Calculated properties

r²SCAN predicts that aluminum-yttrium metallic glass (90 at.% Al and 10 at.% Y) (remark: a learned potential made the glass; some cells are partly ordered) has a resistivity ρ at 300 K (Kubo-Greenwood) of 55.9 micro-ohm cm.

r2SCAN with HSE06's shift predicts that a-Zr0.4Y0.27Hf0.24Ti0.09Ox (remark: a learned potential made the glass) has a computed E_g (Tauc) of 4.479 eV and a refractive index at a wavelength of 633 nm of 2.115.

r2SCAN with HSE06's shift predicts that a-In0.31Sn0.27Zn0.25W0.17Ox (remark: a learned potential made the glass) has a computed E_g (Tauc) of 3.235 eV and a refractive index at a wavelength of 633 nm of 2.065.

r2SCAN with HSE06's shift gives amorphous arsenic-sulfur (50 at.% As and 50 at.% S) (remark: a learned potential made the glass; this method failed a lab check: Tauc gap, between like materials) a computed E_g (Tauc) of 1.783 eV.

r2SCAN+rVV10 predicts that a-Hf0.58Si0.27Al0.15Ox (remark: a learned potential made the glass) has a mean Born effective charge (BEC) on aluminum atoms of 2.92 e, a mean Born effective charge (BEC) on hafnium atoms of 4.75 e, a mean Born effective charge (BEC) on oxygen atoms of -2.14 e and a mean Born effective charge (BEC) on silicon atoms of 3.47 e.

HSE predicts that interstitial Mg in amorphous HfO2 (remark: this method failed its lab check; a learned potential made the glass; the carrier often lies away from the defect) has a standard deviation of the thermodynamic transition level ε(+2/+1) with respect to the VBM, over sites of 0.16 eV, a standard deviation of the thermodynamic transition level ε(+1/0) with respect to the VBM, over sites of 0.34 eV and a standard deviation of the thermodynamic transition level ε(+2/0) with respect to the VBM, over sites of 0.23 eV.

r2SCAN+rVV10 gives a-Al0.56Hf0.44Ox (remark: a learned potential made the glass) a mean Born effective charge (BEC) on aluminum atoms of 2.94 e, a mean Born effective charge (BEC) on hafnium atoms of 4.69 e and a mean Born effective charge (BEC) on oxygen atoms of -2.16 e.

r2SCAN+rVV10 predicts that a-Ge–Sb–Se (9 at.% Ge, 30 at.% Sb and 61 at.% Se) (remark: a learned potential made the glass) has a phonon heat capacity C_v(100 K) in the harmonic approximation of 0.203 kJ/(kg K), a phonon heat capacity C_v(150 K) in the harmonic approximation of 0.235 kJ/(kg K), a phonon heat capacity C_v(200 K) in the harmonic approximation of 0.250 kJ/(kg K), a phonon heat capacity C_v(250 K) in the harmonic approximation of 0.258 kJ/(kg K), a phonon heat capacity C_v(300 K) in the harmonic approximation of 0.262 kJ/(kg K) and a phonon heat capacity C_v(400 K) in the harmonic approximation of 0.267 kJ/(kg K).